Calculated properties

r2SCAN meta-GGA predicts that HfSe2 (hafnium diselenide) (Pbca) (remark: without LO-TO splitting) has a highest zone-center phonon frequency of 245 cm-1.
HSE06 hybrid DFT gives AgCsPo (P4/nmm) ((001) biaxial strain, ε = +1%) (remark: without LO-TO splitting) a highest zone-center phonon frequency of 84 cm-1.
DFT (PBEsol) gives CdHgSTe (Cm) (+3.6% shear strain between [010] and [001]) (remark: without LO-TO splitting) a highest zone-center phonon frequency of 274 cm-1.
r2SCAN meta-GGA gives Al2AsSb (I-42d) ((001) biaxial strain, ε = +2.4%) (remark: without LO-TO splitting) a highest zone-center phonon frequency of 353 cm-1.
PET-OMat-S (machine-learned potential) predicts that Ni9Mo2Ti (Fmmm) (remark: without LO-TO splitting) has a highest zone-center phonon frequency of 268 cm-1.
r2SCAN meta-GGA gives Pb2In2KCs (P4mm) (under +3.38% shear between [100] and [001]) (remark: without LO-TO splitting) a highest zone-center phonon frequency of 127 cm-1.
DFT (PBEsol) predicts that Cd4HgS2Se3 (R3m) (remark: without LO-TO splitting) has a highest zone-center phonon frequency of 280 cm-1.
r2SCAN meta-GGA predicts that Sc3Se2O2 (C2/m) (remark: without LO-TO splitting) has a highest zone-center phonon frequency of 410 cm-1.
DFT (PBEsol) gives CoNiCu (P4mm) (remark: without LO-TO splitting) a highest zone-center phonon frequency of 296 cm-1.
DFT (PBEsol) predicts that SnZnSc2O6 (R3) (remark: without LO-TO splitting) has a highest zone-center phonon frequency of 632 cm-1.
PET-MAD-S 1.6 (machine-learned potential) gives Ru9MoTi2 (P-3m1) (remark: without LO-TO splitting) a highest zone-center phonon frequency of 234 cm-1.
r2SCAN meta-GGA predicts that SnMgTeO6 (P312) (remark: without LO-TO splitting) has a highest zone-center phonon frequency of 680 cm-1.